Calculated properties

compound, symmetry, case, theory, result, experimental value
zinc sulfide (ZnS), R3m, "(0001)-plane biaxial strain: +4.5%, cell clamped out of plane", DD-r²SCANH, "calculated direct gap E_g,dir 3.345 eV", "unstrained ZnS (β, F-43m): band gap 3.6 eV (0 K)"
Ru3Rh2Pt, P3m1, -, WC, calculated VBM–CBM gap 0.00 eV, -
CsScTe₂, Ama2, -, DFT (LDA), direction-averaged hole mass m_h (harmonic mean) 1.525 m_e, -
ordered Ga₀.₅Al₀.₅P, R3m, -, mBEEF, average volume per atom 20.4 Å^3/atom, -